PBE0-D3(BJ)/SMD//B3LYP-D4 gives acidic Y–O hydrolysis (cluster: Y(OH)2(H2O)-OY(OH)2(H2O), model for: Y2O3, etchant: aq. H3O⁺) (3 further explicit waters, etchant at 1 mol/L, hydrolysis) (remark: this method missed its lab check; includes the metal's uptake of water; the metal may hold too few waters; forms with a further bridge, which can be much lower, were left out) a ΔGTS relative to the free reactants for Y–O bond scission at 25 °C of -75.3 kJ/mol and a Gibbs energy ΔG of the post-reactive complex relative to the reactants at infinite separation (25 °C) of -89.9 kJ/mol.
r2SCAN-D4/SMD//B3LYP-D4 gives aqueous Ge-Se scission with H3PO4 as the etching species (GeH2(OH)-SeGeH3 cluster for GeSe) (3 further explicit waters, etchant at 1 mol/L, direct path with no adduct) (remark: this method missed its lab check; no saddle was found, so a constrained structure stands in for it) a Gibbs free energy of the transition state (Ge–O formation, Ge–Se cleavage) relative to the separated reactants at 25 °C of 73.4 kJ/mol.
LC-ωPBE-D3(BJ)/SMD//B3LYP-D4 gives splitting of Si(CH3)3–OSiH3 (a cluster mimicking low-k organosilica) at the Si–O bond by H3PO4 and H3O⁺ acting together in water (3 further explicit waters, etchant at 1 mol/L, its parts already together, direct path with no adduct) (remark: this method missed its lab check) a free energy of activation (ΔG‡) measured from the separate reactants for replacing one Si-O bond by a new Si-O bond with 2 hydrogen transfers at 25 °C of 94.3 kJ/mol and a Gibbs energy ΔG of the post-reactive complex relative to the reactants at infinite separation (25 °C) of 24.2 kJ/mol.
r2SCAN-D4/SMD//B3LYP-D4 gives neutral hydrolysis of the Zr–N bond of Zr(OH)3-NHZr(OH)3 (a model cluster for the oxidized zirconium nitride surface) in water (3 further explicit waters, in pure water, hydrolysis) (remark: this method missed its lab check; no saddle was found, so a constrained structure stands in for it; includes the metal's uptake of water; the metal may hold too few waters; forms with a further bridge, which can be much lower, were left out) a ΔGTS relative to the free reactants for Zr–N bond scission at 25 °C of -94.5 kJ/mol.
LC-ωPBE-D3(BJ)/SMD//B3LYP-D4 gives the HCl-assisted oxidation by H2O2 in water of the Ge-Si bond in a GeH2(SiH3)-SiH3 cluster representing SiGe (3 further explicit waters, etchant at 1 mol/L, its parts already together, one-step oxidation) (remark: this method missed its lab check) a ΔG‡ (separated-reactant reference), Ge-O and Si-O formation with Ge-Si and O-O rupture and 2 H transfers, 25 °C of 147.9 kJ/mol.
DLPNO-CCSD(T)/CBS//B3LYP-D4 plus ωB97M-V/SMD solvation predicts that the splitting of the Si–Cl bond in Si(SiH3)3–Cl (a cluster mimicking Si after halogen-based etching) by molecular water under aqueous conditions (1 further explicit water, in pure water, direct path with no adduct) (remark: this method missed its lab check; no saddle was found, so a constrained structure stands in for it) has a Gibbs energy of activation Δ‡G at 25 °C referenced to the separated reactants (Si–O bond making, Si–Cl bond breaking, hydrogen transfer) of 98.6 kJ/mol.
ωB97M-V/SMD//B3LYP-D4 gives the aqueous oxidation of the Si-H bond of Si(CH3)3-H (a cluster model of hydrogen-rich SiC or SiCO) by H2O2 (3 further explicit waters, etchant at 1 mol/L, one-step oxidation) (remark: this method missed its lab check; probably too high, as this functional overestimates saddles with a long O-O bond) a ΔG(separated reactants → TS) at 25 °C with Si–O/H–O forming, Si–H/O–O breaking and 4 H transferring of 165.0 kJ/mol.